DFT results

At the mBEEF level, Au3Cu2In (P-6m2) (remark: doubtful: it includes the strain energy of another functional's geometry) shows an E_f of 0.1 eV per atom. According to TASK, Cu3UO4 (I4/mmm) (remark: doubtful) has a mean density of states in a window of roughly ±0.2 eV centred on E_F of 0.149 states/eV per atom and a spin polarisation in the vicinity of the Fermi level of 72.07 %.